We ran r²SCAN with HSE06 band edges on a F interstitial (F_i) in K2LiGaF6 (Fm-3m, cubic) and found that its transition level above valence band (+1/0) is 1.48 eV, its transition level below conduction band (+1/0) is 7.55 eV, its transition level above valence band (0/-1) is 3.58 eV and its transition level below conduction band (0/-1) is 5.45 eV.

When a neutral Co vacancy (V_Co) in Heusler Co2TaAl (Co-rich) is calculated with DFT-r2SCAN, the unrelaxed formation energy is 2.14 eV and the change of net moment is -3 μB.

We ran DFT-HSE06 on a Cu vacancy (V_Cu) in YCuTeS (P21/c, monoclinic) and found that its transition level above valence band (0/-1) is 0.01 eV and its transition level below conduction band (0/-1) is 1.12 eV.

When the (11-1) surface of K3CaHP2O8 (C2/m) (ending in half a plane of K over O, from the bulk band edges) is calculated with DFT-r2SCAN, the ionization potential is 5.05 eV.